With PBE+D3(BJ), we obtain for a neutral La antisite on the Cu site in 3R-LaCuO2 (supercell size: 32 atoms) a largest spin moment on one atom of 0.000 μB. Calculations on Ge2Sb2S5 [P-3m1] with HSE06@PBE yield a calculated smallest direct gap of 0.738 eV. With DFT (PBEsol), we obtain for Cs2SiCl5F [I4mm] (remark: doubtful) a hole mass (harmonic mean over directions) of 1.904 m_e. With DFT-LDA, we obtain for a 2D sheet of ordered Sb2S1.5Se1.5 [P2/m] (layer number N = 1) a hole mass (harmonic mean over directions) of 0.474 m_e. With MACE-MPA-0 (machine-learned potential), we obtain for Ni2GaBi(100) [Pmn21] (8.1-Å-thick slab) a surface energy of 0.96 J/m2. Calculations on LiPt3CdZn3 [P-4m2] with r2SCAN+SOC yield a density of states within about 0.4 eV of the Fermi level of 0.317 states/eV per atom. With PET-OMat-S (machine-learned potential), we obtain for WSi3C4 [P-43m] a bulk modulus of 200 GPa. Calculations on the (10-10) surface of hcp La [P63/mmc] (15.9 Å film) with DFT (PBEsol) (remark: doubtful: the k-mesh, or the interpolation on it, may be too coarse) yield a mean distance to the nearest neighbour of 3.473 Å, a distance between the film's outermost nuclei of 13.92 Å and a shortest distance between two atoms of 3.421 Å. With MACE-MPA-0 (machine-learned potential), we obtain for Sr3Ta2NbO9 [P-3m1] a shear modulus (Hill average) of 74.07 GPa, a Young's modulus (Hill average) of 195.0 GPa, a highest zone-centre vibration of the computed cell of 675.4 cm⁻¹, an energy of mixing from SrTaO3 and SrNbO3 in the Pm-3m structure of -8.678 meV/atom, a Poisson's ratio (Hill average) of 0.316 and a longitudinal speed of sound in a polycrystal of 6.239 km/s. Calculations on a 2D sheet of SnPb3Te2Se2 with HSE06@PBE (remark: doubtful) yield an electron affinity of 3.15 eV. With PBE0, we obtain for a Pb dopant on an In site (site 2 of 3) in ordered In0.75Ga0.25Te [P3m1] (1/12 substitution) (remark: doubtful: the step to a band edge, which was taken from another method's bands, may not hold here) a calculated gap between filled and empty levels of 0.000 eV. Calculations on NbVB4 [Immm] with WC (remark: doubtful: it includes the strain energy of another functional's geometry) yield an energy of formation of -0.78 eV/atom.